When TiTa2Mn3 [P4/mmm] is calculated with PBEsol, the density of states within about 0.4 eV of the Fermi level is 0.673 states/eV per atom, the spin polarisation near the Fermi level is -9.77 % and the largest spin moment on one atom is 0.179 μB. We ran HSE06 on a neutral Zr interstitial in Zr2Cu2Ga3 [P21/m] (28-atom cell) and found that its density of states within about 0.4 eV of the Fermi level is 0.302 states/eV per atom.